NaLiYCl5 (sodium lithium yttrium chloride) in C2/c, no. 15
functional: r²SCAN+rVV10
conduction-band density-of-states effective mass: 4.5 m0
electron effective density of states (Nc) at 300 K: 2.4e+20 per cm³
energy difference between the first and second conduction bands: 0.03 eV
hole mass: 4.7 m0
hole density-of-states effective mass: 8.0 m0
effective density of states for holes at T = 300 K: 5.6e+20 per cm³